First-principles data

Task: estimate the ωB97M-V without VV10//ωB97X-D3(BJ) result for gaseous W(CO)4(PH3) (name: tetracarbonyl(phosphine)tungsten).
Answer: magnitude of the dipole moment 5.15 D

Q: What does PBE0-D3(BJ) give for gaseous HfCl (remark: spin-orbit coupling is treated only roughly)?
A: The magnitude of the dipole moment is 1.56 D, the highest occupied molecular orbital eigenvalue, ε_HOMO is -5.12 eV, the calculated HOMO-LUMO energy gap is 3.03 eV, the zero-point vibrational energy is 2.3 kJ mol⁻¹, the S⦵(298 K) is 257 J/(mol K) and the harmonic IR peak position of the most intense band is 378 1/cm.

Task: estimate the PBE0-D3(BJ) result for gaseous MoF3.
Answer: magnitude of the dipole moment 0.00 D, highest occupied molecular orbital eigenvalue, ε_HOMO -7.34 eV, calculated HOMO-LUMO energy gap 4.68 eV, zero-point vibrational energy 15.2 kJ mol⁻¹, S⦵(298 K) 312 J/(mol K) and harmonic IR peak position of the most intense band 697 1/cm

Task: estimate the PBE0-D3(BJ) result for gaseous NH3.
Answer: magnitude of the dipole moment 1.52 D, highest occupied molecular orbital eigenvalue, ε_HOMO -7.71 eV, calculated HOMO-LUMO energy gap 7.44 eV, zero-point vibrational energy 90.6 kJ mol⁻¹, S⦵(298 K) 192 J/(mol K) and harmonic IR peak position of the most intense band 1034 1/cm

Task: estimate the ωB97M-V without VV10//ωB97X-D3(BJ) result for gaseous IrHF2 (name: difluorohydridoiridium).
Answer: magnitude of the dipole moment 0.34 D

Q: What does PBE0-D3(BJ) give for gaseous Pd(PF3)2?
A: The magnitude of the dipole moment is 1.10 D, the highest occupied molecular orbital eigenvalue, ε_HOMO is -7.28 eV, the calculated HOMO-LUMO energy gap is 5.36 eV, the zero-point vibrational energy is 53.0 kJ mol⁻¹, the S⦵(298 K) is 457 J/(mol K) and the harmonic IR peak position of the most intense band is 859 1/cm.

Task: estimate the ωB97M-V without VV10//ωB97X-D3(BJ) result for gaseous BMe(NEtMe) (name: (ethylmethylamido)(methyl)boron).
Answer: magnitude of the dipole moment 1.94 D

Q: What does ωB97X-D3(BJ) give for gaseous WHF5?
A: The permanent electric dipole moment (μ) is 0.73 D.

Q: What does ωB97X-D3(BJ) give for gaseous Ti(N(CH3)2)F3?
A: The permanent electric dipole moment (μ) is 3.74 D.

Q: What does scalar-relativistic r2SCAN give for an isolated pair of neutral Nb and Sb atoms (lowest electronic state found, positive if the Sb end is positive)?
A: The permanent dipole moment (PDM) at R = 0.8 Å is -4.53 D, the permanent dipole moment (PDM) at R = 0.9 Å is -4.87 D, the permanent dipole moment (PDM) at R = 1 Å is -4.91 D, the permanent dipole moment (PDM) at R = 1.1 Å is -4.42 D, the permanent dipole moment (PDM) at R = 1.2 Å is -3.64 D and the permanent dipole moment (PDM) at R = 1.3 Å is -0.90 D.

Q: What does scalar-relativistic r2SCAN give for an isolated pair of neutral Xe and La atoms (lowest electronic state found, positive if the La end is positive)?
A: The permanent dipole moment (PDM) at R = 0.8 Å is 1.23 D, the permanent dipole moment (PDM) at R = 0.9 Å is 0.69 D, the permanent dipole moment (PDM) at R = 1 Å is 1.16 D, the permanent dipole moment (PDM) at R = 1.1 Å is 1.42 D, the permanent dipole moment (PDM) at R = 1.2 Å is 0.84 D and the permanent dipole moment (PDM) at R = 1.3 Å is 1.28 D.

Task: estimate the ωB97M-V without VV10//ωB97X-D3(BJ) result for gaseous MoCl(OEt) (name: chloro(ethoxo)molybdenum).
Answer: magnitude of the dipole moment 3.13 D